{"compound": "PtNiLa₂O₆", "space_group": "No. 12", "system": "spins parallel", "method": "LDA+U", "largest spin moment on one atom [μB]": 1.663}